Computed values

According to WC, the point defect N$_{S}$ in Sc$_2$S (space group P6$_3$mc) (substituted fraction x = 1/8) (remark: doubtful: it includes the strain energy of another functional's geometry) has a substitution energy of -0.12 eV.

At the MS-B86bl level, Te substituting for S (next to 3 Co and 1 S) in Co3CuS8 (space group R-3) (1 in 16) (remark: doubtful: it includes the strain energy of another functional's geometry) shows a substitution energy of 0.39 eV.

At the vdW-DF-cx level, the point defect Sn$_{Ga}$ (next to 3 As and 1 P) in Al$_3$Ga$_3$P$_2$As$_4$ (space group Pmm2) (substituted fraction x = 1/6) (remark: doubtful: it includes the strain energy of another functional's geometry) shows a substitution energy of 1.55 eV.

According to N12, Ir substituting for Sn in SnS2 (space group I41/amd) (1 in 8) (remark: doubtful) has a substitution energy of 0.23 eV.

According to PBEsol, the point defect I$_{S}$ (next to 2 Hg, 1 Mg and 1 Zn) in ZnHg$_2$Mg$_2$S$_5$ (space group Cm) (substituted fraction x = 1/15) has a substitution energy of 1.06 eV.

According to HSE06, the point defect H$_{O}$ (next to 2 Sc and 1 Ta) in wolframite-type scandium orthotantalate (substituted fraction x = 1/16) has a substitution energy of 5.75 eV.

According to r2SCAN+D3(BJ), the point defect Al$_{Cd}$ (site 4 of 5) in HgCd$_7$S$_7$Se (space group Cm) (substituted fraction x = 1/14) has a substitution energy of -0.08 eV.

According to TPSS, the point defect Pd$_{Ru}$ in RhRuCaC$_2$ (space group I$\bar{4}$m2) (substituted fraction x = 1/5) (remark: doubtful: it includes the strain energy of another functional's geometry) has a substitution energy of 0.49 eV.

At the r2SCAN level, the point defect As$_{Sb}$ (13-fold site) in Fe$_3$Ti$_2$Sb$_2$ (space group R3m) (substituted fraction x = 1/8) shows a substitution energy of -0.43 eV.

According to PET-MAD-S 1.6 (machine-learned potential), Ga substituting for Au (next to 4 In and 4 Sb) in Au3In3BiSb2 (space group P3m1) (1 in 12) has a substitution energy of 0.67 eV.

At the LDA level, the point defect P$_{S}$ (site 3 of 5) in ordered Zr$_{0.6}$Ti$_{0.4}$S$_2$ (space group P$\bar{1}$) (substituted fraction x = 1/20) (remark: doubtful: it includes the strain energy of another functional's geometry) shows a substitution energy of 2.45 eV.

At the r2SCAN+rVV10 level, the point defect Zr$_{Ti}$ in Mn$_4$WTi (space group F$\bar{4}$3m) (substituted fraction x = 1/4) shows a substitution energy of 0.61 eV.

At the HSE06 level, the point defect Ge$_{Al}$ in Al$_2$Pt$_4$ScY (space group P$\bar{6}$m2) (substituted fraction x = 1/8) shows a substitution energy of 0.77 eV.

At the PET-OMAD-S (machine-learned potential) level, the point defect Ga$_{Sb}$ in Au$_3$Sb$_2$ (space group R$\bar{3}$m) (substituted fraction x = 1/14) (remark: doubtful: it relaxed to a cell whose proportions differ from the given one's by over 8%) shows a substitution energy of -0.35 eV.

According to HSE06, Al substituting for Ge (site 4 of 6) in SnGe3Si (space group Cm) (1 in 18) (remark: doubtful) has a substitution energy of 0.34 eV.

At the LDA level, the point defect Zr$_{Hf}$ (6-fold site) in Ti2Ni-type RhHf$_2$ (substituted fraction x = 1/16) (remark: doubtful: it includes the strain energy of another functional's geometry) shows a substitution energy of 0.12 eV.

At the HSE06 level, Ga substituting for Co in CoNiB (space group Fdd2) (1 in 8) (remark: doubtful: it includes the strain energy of another functional's geometry) shows a substitution energy of -0.05 eV.

According to r2SCAN, the point defect Ga$_{Si}$ in Ni$_6$SiS$_2$ (space group I4mm) (substituted fraction x = 1/4) has a substitution energy of 0.40 eV.

At the r2SCAN level, Cr substituting for V in VNbCSn (space group P-3m1) (1 in 8) (remark: doubtful) shows a substitution energy of 0.91 eV.

At the PBEsol level, Ru substituting for Mn in rock-salt MnN (space group Fm-3m) (1 in 16) (remark: not the ground state) shows a substitution energy of 2.27 eV.

At the vdW-DF2 level, In substituting for Al (site 3 of 6) in Al4As3Sb (space group Cm) (1 in 24) (remark: doubtful: it includes the strain energy of another functional's geometry) shows a substitution energy of 0.80 eV.

According to PET-MAD-S 1.6+D3(BJ) (machine-learned potential), the point defect S$_{Se}$ in Au$_3$FrSe$_2$ (space group P$\bar{3}$m1) (substituted fraction x = 1/12) (remark: doubtful: it relaxed to a cell whose proportions differ from the given one's by over 8%) has a substitution energy of -0.25 eV.

At the HSE06 level, the point defect Pb$_{Bi}$ in BiPdTi$_6$ (space group Pm$\bar{3}$) (substituted fraction x = 1/4) shows a substitution energy of 0.19 eV.

At the HSE06 level, the point defect Se$_{Mg}$ in VMgO$_3$ (space group Cmcm) (substituted fraction x = 1/8) (remark: doubtful: it includes the strain energy of another functional's geometry) shows a substitution energy of 7.61 eV.

According to r2SCAN+D3(BJ), the point defect P$_{S}$ in Zn$_2$HgMgS$_4$ (space group I$\bar{4}$2m) (substituted fraction x = 1/16) has a substitution energy of 2.63 eV.

According to r2SCAN+D3(BJ), the point defect Br$_{S}$ (site 1 of 5) in Cu$_2$Ba$_3$Cs$_2$Sb$_2$S$_{10}$ (space group P$\bar{1}$) (substituted fraction x = 1/20) (remark: doubtful: it includes the strain energy of another functional's geometry) has a substitution energy of 0.19 eV.

At the LDA level, Sn substituting for Al in Hf3Ti3Al2 (space group Pmmm) (1 in 8) (remark: doubtful: it includes the strain energy of another functional's geometry) shows a substitution energy of -0.06 eV.

According to HSE06, the point defect Ti$_{Hf}$ (site 2 of 3) in NbTa$_2$Hf$_3$C$_6$ (space group P3m1) (substituted fraction x = 1/9) has a substitution energy of 0.27 eV.

At the MACE-MPA-0 (machine-learned potential) level, the point defect Hg$_{Sb}$ in CrSbSe$_3$ (chromium antimony triselenide) (space group Pnma) (substituted fraction x = 1/8) shows a substitution energy of 0.69 eV.

At the rev-vdW-DF2 level, the point defect La$_{Mo}$ (site 1 of 2) in delta-molybdenum mononitride (space group P6$_3$mc) (substituted fraction x = 1/16) (remark: doubtful: it includes the strain energy of another functional's geometry) shows a substitution energy of 2.53 eV.

At the HSE06 level, N substituting for O (next to 2 Ir and 1 Ru) in RuIrO4 (space group Cmmm) (1 in 16) shows a substitution energy of 2.23 eV.

At the r2SCAN+rVV10 level, the point defect Bi$_{Ti}$ (5-fold site) in bronze-phase titanium(IV) oxide (substituted fraction x = 1/12) (remark: doubtful: it includes the strain energy of another functional's geometry) shows a substitution energy of 8.39 eV.